Calculated properties

We ran AM05 on TaOF2 (P4/mmm) and found that its calculated band gap is 0.00 eV.
We ran r2SCAN on antifluorite magnesium silicide (ε_[111] = +1.6%, uniaxial) and found that its calculated band gap is 0.40 eV. Experimentally, unstrained Mg2Si (cubic, Fm-3m) has a band gap of 0.77 eV.